| compound | space group | theory | conduction-band effective mass [m_0] |
|---|---|---|---|
| ordered Bi3O4I0.5Cl0.5 | I4/mmm | GGA-PBEsol | 0.25 |